DFT results

formula & symmetry & case & functional & remark & formation enthalpy [eV] \\
\hline
Bi1 Ge1 Sb3 Te7 & P3m1, no. 156 & Bi$_{\mathrm{i}}$[0], 36-atom cell, from the pure elements & PET-OMat-S (machine-learned potential) & doubtful: it includes the strain energy of another functional's geometry & 1.8 \\
In3 N4 Y1 & Pm-3m, no. 221 & V$_{\mathrm{N}}$[0] (next to 4 In and 2 Y), 32-atom cell, from the pure elements & MACE-MPA-0 (machine-learned potential) & - & 0.8 \\
Ge1 Se1 Sn2 Te2 & P3m1, no. 156 & V$_{\mathrm{Sn}}$[0] (next to 6 Te), 24-atom cell, from the pure elements & r²SCAN & doubtful & 0.7 \\
Hg2 Sb2 Te5 & P-3m1, no. 164 & Hg$_{\mathrm{Te}}$[0] (next to 6 Hg), 36-atom cell, from the pure elements & PBE+D3(BJ) & - & 0.3 \\
As1 In1 & P3m1, no. 156 & In$_{\mathrm{i}}$[0], 36-atom cell, As-rich & PBEsol & doubtful & 1.9 \\
Mo & Im-3m & neutral N interstitial, 32-atom cell, from the pure elements & r2SCAN+D3(BJ)-ATM & doubtful & 0.5 \\
As1 In2 Sb1 & P3m1, no. 156 & In$_{\mathrm{i}}$[0], 36-atom cell, from the pure elements & r²SCAN & doubtful: it includes the strain energy of another functional's geometry & 1.2 \\
Mg1 O1 & - & V$_{\mathrm{Mg}}$[0], 32-atom cell, O-rich & PBE+D3(BJ) & doubtful: it includes the strain energy of another functional's geometry & 3.4 \\
Mo1 Se2 Te2 Ti1 & P-6m2, no. 187 & V$_{\mathrm{Mo}}$[0], 24-atom cell, from the pure elements & PET-MAD-S 1.6 (machine-learned potential) & doubtful: it includes the strain energy of another functional's geometry & 4.8 \\
2H-SiC & P6$_3$mc, no. 186 & V$_{\mathrm{C}}$[0], under +1.5% of biaxial strain in the (0001) plane, 36-atom cell, C-rich & LDA & doubtful: it includes the strain energy of another functional's geometry & 4.8 \\
Al1 As1 In1 Sb1 & P222$_1$, no. 17 & V$_{\mathrm{Al}}$[0], 32-atom cell, from the pure elements & PBE & - & 2.6 \\
SrCu5 & P6/mmm & neutral Cu vacancy (6-fold site), under +3% of biaxial strain in the (0001) plane, 36-atom cell, Sr-rich & r²SCAN & doubtful: it includes the strain energy of another functional's geometry & 0.8 \\
Hf3 O8 Zr1 & Amm2, no. 38 & V$_{\mathrm{O}}$[0] (site 5 of 6), 24-atom cell, from the pure elements & WC & doubtful: it includes the strain energy of another functional's geometry & 6.4 \\
Mo1 Se4 Ta1 & P-6m2, no. 187 & V$_{\mathrm{Se}}$[0] (next to 3 Mo), 24-atom cell, from the pure elements & PBE & doubtful: it includes the strain energy of another functional's geometry & 3.1 \\
C5 Si4 Sn1 & I-4m2, no. 119 & Sn$_{\mathrm{i}}$[0], 50-atom cell, from the pure elements & PBE & - & 10.4 \\
O4 Sc1 Ta1 & Cmmm, no. 65 & Sc$_{\mathrm{Ta}}$[0], 24-atom cell, from the pure elements & PBE & - & 3.2 \\
Hf2 O8 Ti1 Zr1 & Pm, no. 6 & V$_{\mathrm{O}}$[0] (next to 2 Hf and 1 Ti), 24-atom cell, from the pure elements & MACE-MPA-0 (machine-learned potential) & - & 4.6 \\
rock-salt SrO & Fm-3m & neutral H interstitial, 32-atom cell, O-rich & PBE+D3(BJ) & doubtful: it includes the strain energy of another functional's geometry & 2.2 \\
SiGe7 & P-43m & neutral H interstitial, 64-atom cell, Ge-rich & r²SCAN & doubtful: it includes the strain energy of another functional's geometry & 1.2 \\
Sr3AsCl3 & Pm-3m & neutral H interstitial, 28-atom cell, from the pure elements & PET-OMat-S (machine-learned potential) & - & 1.1 \\
Bi1 Ge2 Sb3 Te8 & Pm, no. 6 & V$_{\mathrm{Te}}$[0] (site 6 of 8), 28-atom cell, from the pure elements & MACE-MPA-0 (machine-learned potential) & doubtful: it includes the strain energy of another functional's geometry & 1.3 \\
α-Ga4GeO8 & C2/m & neutral Ga vacancy (6-fold site), 26-atom cell, from the pure elements & PBEsol & - & 10.0 \\
ScSbSeTe2 & - & neutral Te vacancy (next to 3 Sc) in a sheet, 35-atom cell, from the pure elements & SevenNet-l3i5 (machine-learned potential) & - & 1.1 \\
Ba1 Ir2 P2 & I4/mmm, no. 139 & Ir$_{\mathrm{P}}$[0], 25-atom cell, from the pure elements & PET-MAD-S 1.6 (machine-learned potential) & - & 1.8 \\
Au3 O2 Rb1 & P-3m1, no. 164 & V$_{\mathrm{Rb}}$[0], 36-atom cell, from the pure elements & PBE & - & 2.9 \\
Pt1 S1 Se3 Sn1 & P3m1, no. 156 & Li$_{\mathrm{i}}$[0], 24-atom cell, from the pure elements & PET-OMAD-S (machine-learned potential) & doubtful: it includes the strain energy of another functional's geometry & -1.5 \\
Cd1 O5 Zn4 & Cm, no. 8 & V$_{\mathrm{O}}$[0] (site 4 of 5), 30-atom cell, from the pure elements & PBE & - & 3.7 \\
TiS3 & - & neutral S vacancy (3-fold site) in a sheet, 32-atom cell, S-rich & LDA & - & 0.7 \\
O14 Os3 Sn15 & Cm, no. 8 & V$_{\mathrm{O}}$[0] (site 6 of 10), 32-atom cell, from the pure elements & PBEsol & - & 3.5 \\
Cu1 Ni1 Si1 & F-43m, no. 216 & V$_{\mathrm{Cu}}$[0], 24-atom cell, from the pure elements & MACE-MPA-0 (machine-learned potential) & - & -0.6 \\
Ti3HfCN3 & P4/mmm & neutral N vacancy (next to 6 Ti), 32-atom cell, from the pure elements & PBE & - & 2.0 \\
GaAl2As2Sb & P3m1 & neutral Ga-on-Al antisite (next to 1 As and 3 Sb), 24-atom cell, from the pure elements & PET-OMat-S (machine-learned potential) & - & 0.1 \\